BH2OH adsorbate on Mo(111); RPBE//rev-vdW-DF2 (remark: the same calculation in rev-vdW-DF2 missed its lab check on binding energies); G_ads (harmonic), 10 Pa, 200 °C 0.07 eV; G_ads (harmonic), 10 Pa, 300 °C 0.33 eV; G_ads (harmonic), 10 Pa, 400 °C 0.59 eV
CFCOH adsorbate on Rh(211); RPBE//rev-vdW-DF2 (remark: the same calculation in rev-vdW-DF2 missed its lab check on binding energies); G_ads (harmonic), 10 Pa, 200 °C -2.15 eV; G_ads (harmonic), 10 Pa, 300 °C -1.85 eV; G_ads (harmonic), 10 Pa, 400 °C -1.56 eV
CH3NCH2 adsorbed on Si/Ti-terminated C54-TiSi2(131) (axes a < b < c); rev-vdW-DF2 (remark: this method missed its lab check on binding energies); G_ads (harmonic), 10 Pa, 200 °C -0.81 eV; G_ads (harmonic), 10 Pa, 300 °C -0.52 eV; G_ads (harmonic), 10 Pa, 400 °C -0.24 eV
SiI3CH3 adsorbed on Mo/Si-terminated tetragonal MoSi2(110); optB88-vdW//rev-vdW-DF2 (remark: the same calculation in rev-vdW-DF2 missed its lab check on binding energies); G_ads (harmonic), 10 Pa, 200 °C -1.54 eV; G_ads (harmonic), 10 Pa, 300 °C -1.26 eV; G_ads (harmonic), 10 Pa, 400 °C -0.98 eV
cyclo[C(CH(CH3)2)CH2CH2C(CH3)CHCH](ads) on Ru(10-11); rev-vdW-DF2 (remark: this method missed its lab check on binding energies; some starts fell apart, so it may be short-lived); G_ads (harmonic), 10 Pa, 200 °C -1.58 eV; G_ads (harmonic), 10 Pa, 300 °C -1.27 eV; G_ads (harmonic), 10 Pa, 400 °C -0.96 eV
SiHCl3 adsorbate on W(110); rev-vdW-DF2 (remark: this method missed its lab check on binding energies; some starts fell apart, so it may be short-lived); G_ads (harmonic), 10 Pa, 200 °C 0.65 eV; G_ads (harmonic), 10 Pa, 300 °C 0.89 eV; G_ads (harmonic), 10 Pa, 400 °C 1.13 eV
SiF3CH3 adsorbed on Ir(111); r²SCAN+rVV10//rev-vdW-DF2 (remark: the same calculation in rev-vdW-DF2 missed its lab check on binding energies); G_ads (harmonic), 10 Pa, 200 °C 0.70 eV; G_ads (harmonic), 10 Pa, 300 °C 0.92 eV; G_ads (harmonic), 10 Pa, 400 °C 1.13 eV
SiHCl3 adsorbed on Ni/Si-terminated NiSi(111); optB88-vdW//rev-vdW-DF2 (remark: the same calculation in rev-vdW-DF2 missed its lab check on binding energies); G_ads (harmonic), 10 Pa, 200 °C 0.69 eV; G_ads (harmonic), 10 Pa, 300 °C 0.92 eV; G_ads (harmonic), 10 Pa, 400 °C 1.15 eV